DFT results

Calculations on AlH(CH3)2 on Al/Cu-terminated θ-CuAl2(101) with r²SCAN+rVV10//rev-vdW-DF2 (remark: the same calculation in rev-vdW-DF2 missed its lab check on binding energies) yield a harmonic Gibbs free energy of adsorption at 10 Pa and 200 °C of -0.38 eV, a harmonic Gibbs free energy of adsorption at 10 Pa and 300 °C of -0.12 eV and a harmonic Gibbs free energy of adsorption at 10 Pa and 400 °C of 0.13 eV.
With RPBE//rev-vdW-DF2, we obtain for HBr adsorbed on Si-terminated HfSi(210) (axes b < c < a) (remark: the same calculation in rev-vdW-DF2 missed its lab check on binding energies) a harmonic Gibbs free energy of adsorption at 10 Pa and 200 °C of 0.88 eV, a harmonic Gibbs free energy of adsorption at 10 Pa and 300 °C of 1.09 eV and a harmonic Gibbs free energy of adsorption at 10 Pa and 400 °C of 1.30 eV.
Calculations on EtCpH adsorbed on Al/Ru-terminated RuAl(110) (EtCpH: 1-ethylcyclopentadiene) with r²SCAN+rVV10//rev-vdW-DF2 (remark: the same calculation in rev-vdW-DF2 missed its lab check on binding energies; the slab's lower magnetic state isn't used) yield a harmonic Gibbs free energy of adsorption at 10 Pa and 200 °C of -0.94 eV, a harmonic Gibbs free energy of adsorption at 10 Pa and 300 °C of -0.64 eV and a harmonic Gibbs free energy of adsorption at 10 Pa and 400 °C of -0.35 eV.
Calculations on HCN* on Al-terminated NiAl(100) with r²SCAN+rVV10//rev-vdW-DF2 (remark: the same calculation in rev-vdW-DF2 missed its lab check on binding energies) yield a harmonic Gibbs free energy of adsorption at 10 Pa and 200 °C of -1.30 eV, a harmonic Gibbs free energy of adsorption at 10 Pa and 300 °C of -1.04 eV and a harmonic Gibbs free energy of adsorption at 10 Pa and 400 °C of -0.78 eV.
Calculations on CH3N(CH3)CH2C(CH3)O* on Al-terminated Ni2Al3(10-11) with rev-vdW-DF2 (remark: this method missed its lab check on binding energies) yield a harmonic Gibbs free energy of adsorption at 10 Pa and 200 °C of -1.54 eV, a harmonic Gibbs free energy of adsorption at 10 Pa and 300 °C of -1.21 eV and a harmonic Gibbs free energy of adsorption at 10 Pa and 400 °C of -0.88 eV.
With r²SCAN+rVV10//rev-vdW-DF2, we obtain for CO2 adsorbed on the Si/Ti-terminated Ti5Si3(0001) surface (remark: the same calculation in rev-vdW-DF2 missed its lab check on binding energies; run without spin, with rev-vdW-DF2's change with spin added; the program warned about an electronic state) a harmonic Gibbs free energy of adsorption at 10 Pa and 200 °C of -1.28 eV, a harmonic Gibbs free energy of adsorption at 10 Pa and 300 °C of -1.03 eV and a harmonic Gibbs free energy of adsorption at 10 Pa and 400 °C of -0.79 eV.
Calculations on CF3CHO adsorbed on Ir(100) with optB88-vdW//rev-vdW-DF2 (remark: the same calculation in rev-vdW-DF2 missed its lab check on binding energies) yield a harmonic Gibbs free energy of adsorption at 10 Pa and 200 °C of -0.01 eV, a harmonic Gibbs free energy of adsorption at 10 Pa and 300 °C of 0.28 eV and a harmonic Gibbs free energy of adsorption at 10 Pa and 400 °C of 0.57 eV.